Formula & System & Method & Remark & Result \\
\hline
α-cristobalite SiO₂(101) slab bearing 4.9 single silanols (≡Si-OH) per square nanometer of surface & band of the symmetric Hf-O stretch of O bonded to two Hf (mixed with the skeletal bend at Hf bonded to three Cl and two O; one mode per cell) at the reacting site after the step Hf-O-H* + HfCl4 → Hf-O-HfCl3* + HCl (earlier: HfCl4 binds at O-H and loses Cl as HCl, then H2O replaces the grafted group's Cl with OH, releasing HCl (three times)), 1.6 nm² surface cell & DFT-PBEsol & not checked against measurements; the product may have lower forms; less sure, as it couples to atoms that were held & infrared band strength per cell for out-of-plane polarisation 9.2 km/mol \\
unmodified tungsten (110) & ordered monolayer of the phosphonic acid C12H27O3P (R-PO(OH)2 → RPO3* + H2, R = dodecyl), 4.72 molecules/nm², 1 per cell & optB88-vdW on rev-vdW-DF2 geometries & this kind of calculation missed its lab check; such changes were mostly too negative; noisy by about 0.05 eV & ΔΦ -1.67 eV \\
Cl-terminated Si(100)-(2×1) (one Cl per dimer atom) & etch step (*O)(*Si)(*SiCl)SiCl + HCl(g) → (*Si)(*SiCl)SiCl2···*OH (HCl adding across the Si-O back bond; O inserted in one of its back bonds), cell area 1.18 nm² & RPBE//r2SCAN+rVV10 & not checked against measurements & E_ads of the reactant (negative if bound) 0.03 eV; energy of the product state with respect to the non-interacting reactants 1.82 eV; reaction energy ΔE at the best site identified (product minus isolated reactants) 1.65 eV \\
bare wurtzite ZnO(10-10) & etch step PF3(g) → F (on 2 Zn) + PF2 (on 1 O and 1 Zn) (PF3 breaking its P-F bond), 1.34 nm² cell & RPBE//r2SCAN+rVV10 & not checked against measurements; the path starts from an adduct; the saddle covers only a later part of the step; the saddle covers only part of the step & ΔE‡_rev 0.05 eV \\
O-precovered Ru(0001) (θ = 0.25 ML, hcp hollows, 2×2 structure) & reaction Ru(dmbd)(CO)3 → Ru(dmbd)(CO)2* + CO* (Ru(dmbd)(CO)3 = tricarbonyl(2,3-dimethylbutadiene)ruthenium), supercell area 1.01 nm², p_gas = 10 Pa & transition-state theory on rev-vdW-DF2//r2SCAN+rVV10 & this method missed its lab check on sticking probabilities & Arrhenius Ea of the reaction from the adsorbed state at 250 °C 0.37 eV; decadic logarithm of the rate coefficient in s⁻¹ for reaction out of the adsorbed state at 250 °C 9.5; log10 of the reverse rate constant in s⁻¹ at 250 °C 7.7; lg(rf / s⁻¹) per site, reverse reaction excluded, T = 250 °C 4.1 \\
an isolated pair of neutral Cd and Re atoms & lowest electronic state found, relative to the separate atoms & scalar-relativistic MP2 & not checked against measurements; lacks spin-orbit coupling, which matters here & V(r = 1.8 Å) 11.60 eV; V(r = 2 Å) 5.383 eV; V(r = 2.2 Å) 2.502 eV; V(r = 2.6 Å) 0.523 eV; V(r = 2.8 Å) 0.109 eV \\
Si0.5Ge0.5(100), with OH on each dimer's Si and H on its Ge, on alternate sides of the row & surface Si atom (bonded to O and 2 Ge, and to O of the adsorbate; 1.1 Å below the adsorbate-free surface's top heavy atom) beside reacted MoO2Cl2 (split into Cl2MoO (on Ge and H) and O (on Ge and Si)), coverage 0.82 per nm² & r2SCAN+rVV10 & one random arrangement of the alloy; other products may be lower & length of the Si–O bond 1.62 angstrom; min. Si-Ge bond distance 2.41 angstrom; distance from Si to its farthest bonded Ge neighbor 2.43 angstrom; Si–O(ads) bond length 1.68 angstrom \\
bare Cu(111) & bis(cyclopentadienyl)cobalt adsorbed on a full inhibitor layer of acetic acid (bound by AcOH → C2H3O2* + ½ H2; 6.7 per nm²), 1.48 nm² cell & transition-state theory on optB88-vdW//r2SCAN+rVV10 & not checked against measurements; with estimated vibrations & log10 k_des (k_des in s⁻¹) for desorption of the intact molecule at 150 °C 10.4; log10 k_des (k_des in s⁻¹) for desorption of the intact molecule at 250 °C 11.6; log10 k_des (k_des in s⁻¹) for desorption of the intact molecule at 350 °C 12.3 \\